Simulation summary

1. Mo3TiC2Sn2 (space group P3m1), on the lattice of Nb3TiC2Sn2: optB88-vdW N(E) within ~0.2 eV of EF 0.598 states/eV per atom
2. VRuRhZn (space group F-43m, no. 216): r2SCAN meta-GGA a 5.961 Å, mass per unit volume 10.05 g/cc, ⟨dNN⟩ 2.581 Å
3. YAgOSe (space group P4/nmm): HSE06 hybrid DFT mean atomic volume 18.3 A^3/atom
4. AgSbO2 (space group C2/c, no. 15): r2SCAN+D4 enthalpy of formation -0.95 eV per atom